DFT results

formula, symmetry, functional, Pb–neighbour distance averaged over the 7 closest atoms [Å]
CaPb3Ga4O10, P1, GGA-PBEsol, 2.596